Simulation summary

Calculations on YIrAgAl5 intermetallic (space group C2/m, No. 12) (+2% strain along the [010] axis, no transverse cell relaxation) with DFT (PBEsol) yield a density of states within about 0.4 eV of the Fermi level of 0.350 states/eV per atom, an energy relative to the unstrained cell of 3.780 meV/atom and a uniaxial stress, positive in tension of 3.190 GPa.

Calculations on GaSnBi2 intermetallic (space group Fm-3m, No. 225) with DFT (PBEsol) yield a density of states within about 0.2 eV of the Fermi level of 0.620 states/eV per atom.